According to PET-OMat-S (machine-learned potential), Al₂MnTi [P4/mmm, No. 123] has an elastic constant C44 of 112.4 GPa, a Poisson's ratio (Hill average) of 0.233, a longitudinal speed of sound in a polycrystal of 7.018 km/s, a transverse speed of sound in a polycrystal of 4.141 km/s and an elastic Debye temperature of 557.8 K. At the PET-MAD-S 1.6 (machine-learned potential) level, CdPdY [P-62m, No. 189] shows an elastic constant C44 of 39.23 GPa, a highest zone-centre vibration of the computed cell of 170.1 cm⁻¹, a Poisson's ratio (Hill average) of 0.359, a longitudinal speed of sound in a polycrystal of 3.733 km/s, a transverse speed of sound in a polycrystal of 1.751 km/s and an elastic Debye temperature of 210.7 K. At the DFT (PBEsol) level, BeCd3S2Te2 [R3m] shows an elastic constant C44 of 14.03 GPa, a Poisson's ratio (Hill average) of 0.349, a longitudinal speed of sound in a polycrystal of 3.827 km/s, a transverse speed of sound in a polycrystal of 1.845 km/s and an elastic Debye temperature of 207.9 K. At the PET-MAD-S 1.6+D3(BJ) (machine-learned potential) level, N₅Sc₄Y [I4/m, No. 87] shows an elastic constant C44 of 156.3 GPa, a Poisson's ratio (Hill average) of 0.170, a longitudinal speed of sound in a polycrystal of 9.125 km/s, a transverse speed of sound in a polycrystal of 5.755 km/s and an elastic Debye temperature of 827.4 K. At the MACE-MPA-0 (machine-learned potential) level, AsAuO₄ [I-4, No. 82] shows an elastic constant C44 of 22.24 GPa, a Poisson's ratio (Hill average) of 0.193, a longitudinal speed of sound in a polycrystal of 3.424 km/s, a transverse speed of sound in a polycrystal of 2.112 km/s and an elastic Debye temperature of 283.0 K. At the MACE-MPA-0 (machine-learned potential) level, GeSi₁₃ [R3m, No. 160] shows an elastic constant C44 of 42.13 GPa, a Poisson's ratio (Hill average) of 0.261 and a Vickers hardness (empirical estimate) of 7.289 GPa. According to PET-OMat-S (machine-learned potential), Co₃Ni₂Pt [P3m1, No. 156] has an elastic constant C44 of 84.10 GPa, a Poisson's ratio (Hill average) of 0.275, a longitudinal speed of sound in a polycrystal of 5.365 km/s, a transverse speed of sound in a polycrystal of 2.987 km/s and an elastic Debye temperature of 433.7 K. At the PET-OMat-S (machine-learned potential) level, FeMo₂Ta₃ [P4/mmm, No. 123] shows an elastic constant C44 of 54.26 GPa, a Poisson's ratio (Hill average) of 0.354, a longitudinal speed of sound in a polycrystal of 4.764 km/s, a transverse speed of sound in a polycrystal of 2.266 km/s and an elastic Debye temperature of 300.6 K. At the MACE-MPA-0 (machine-learned potential) level, CuSn₄Ti [P4/mcc, No. 124] shows an elastic constant C44 of 4.61 GPa, a Poisson's ratio (Hill average) of 0.406, a longitudinal speed of sound in a polycrystal of 3.416 km/s, a transverse speed of sound in a polycrystal of 1.360 km/s and an elastic Debye temperature of 165.3 K. At the MACE-MPA-0 (machine-learned potential) level, BaGa₅ [P6/mmm, No. 191] shows an elastic constant C44 of 0.76 GPa and a Poisson's ratio (Hill average) of 0.431. According to MACE-MPA-0 (machine-learned potential), La₄SrTe₅ [I4/mmm, No. 139] has an elastic constant C44 of 11.14 GPa and a Poisson's ratio (Hill average) of 0.296. According to SevenNet-l3i5 (machine-learned potential), Co₂Ni₃Pt₂ [R3m, No. 160] has an elastic constant C44 of 66.40 GPa, a Poisson's ratio (Hill average) of 0.341, a longitudinal speed of sound in a polycrystal of 4.849 km/s, a transverse speed of sound in a polycrystal of 2.380 km/s and an elastic Debye temperature of 341.1 K. At the SevenNet-l3i5 (machine-learned potential) level, IrMg₆Pd₂ [P-3m1, No. 164] shows an elastic constant C44 of 4.56 GPa, a Poisson's ratio (Hill average) of 0.423, a longitudinal speed of sound in a polycrystal of 3.938 km/s, a transverse speed of sound in a polycrystal of 1.435 km/s and an elastic Debye temperature of 186.8 K. According to DFT (PBEsol), Ga2GeSe [I-42d] has an elastic constant C44 of 39.86 GPa, a Poisson's ratio (Hill average) of 0.273, a longitudinal speed of sound in a polycrystal of 4.460 km/s, a transverse speed of sound in a polycrystal of 2.491 km/s and an elastic Debye temperature of 286.8 K. At the SevenNet-0 (machine-learned potential) level, Pd3Ni3Ge2Si [P-62m] (remark: doubtful: it relaxed to a cell whose proportions differ from the given one's by over 8%) shows an elastic constant C44 of 47.08 GPa, a Poisson's ratio (Hill average) of 0.387, a longitudinal speed of sound in a polycrystal of 4.913 km/s, a transverse speed of sound in a polycrystal of 2.110 km/s and an elastic Debye temperature of 298.6 K. At the MACE-MPA-0 (machine-learned potential) level, LaY4 [R-3m] shows an elastic constant C44 of 17.88 GPa, a Poisson's ratio (Hill average) of 0.275, a longitudinal speed of sound in a polycrystal of 3.673 km/s, a transverse speed of sound in a polycrystal of 2.045 km/s and an elastic Debye temperature of 210.6 K.